DFT results

* Ge1 P2 Zn1 (P-4m2, no. 115), (001)-plane biaxial strain: +3%, cell clamped out of plane: HSE06 calculated E_g (direct) 0.903 eV [expt.: unstrained Ge1 P2 Zn1 (I-42d): smallest direct gap 2.39 eV (300 K, reflectance spectra)]
* O1-NiO2, uniaxially strained by +0.75% along [1-100]: DSH calculated energy gap 2.46 eV
* NbZr3C2N2 (Cmmm): PBEsol heat of formation -1.36 eV per atom
* Ag1 Ga1 Mg2 Se4 (I-42m, no. 121): vdW-DF-cx calculated energy gap 1.59 eV
* ordered KMg0.5Cd0.5As (P-4m2, no. 115): PBEsol on HSE06 bands with spin–orbit coupling isotropically averaged electron mobility μ_e at 300 K 555.5 cm² V⁻¹ s⁻¹, μ_e,ab (300 K) 609.3 cm² V⁻¹ s⁻¹, c-axis component of the electron mobility tensor at 300 K 448.1 cm² V⁻¹ s⁻¹, μ_p at 300 K (isotropic average) 32.58 cm² V⁻¹ s⁻¹, μ_h (⊥ c, 300 K) 47.87 cm² V⁻¹ s⁻¹, hole mobility parallel to c at T = 300 K 1.987 cm² V⁻¹ s⁻¹
* Ba2 Cu3 O6 Sr1 (C2/m, no. 12): PET-OMAD-S (machine-learned potential) lowest Γ-point phonon frequency excluding acoustic modes (imaginary reported as negative) 101.4 1/cm
* Cd1 Ga1 (P-6m2, no. 187), keeping the MgGa lattice: r2SCAN average nearest-neighbor distance 2.882 Å, average Cd-site bond length (12 nearest neighbors) 3.023 Å
* InBi (P4/nmm): PBEsol (remark: doubtful: it relaxed to a cell whose proportions differ from the given one's by over 8%) heat of formation -0.01 eV per atom
* P1 W2 (I4/mcm, no. 140): HSE06 (remark: without LO-TO splitting) highest-frequency Γ mode without LO–TO splitting 409 1/cm
* CaPbMo2O8 (I-4): PBEsol extraordinary minus ordinary refractive index -0.056
* Cd2 In2 O5 (R3m, no. 160): r2SCAN heat of formation -1.50 eV per atom
* CaCu2SeS (C2/m): PBEsol effective mass of electrons 0.15 m_e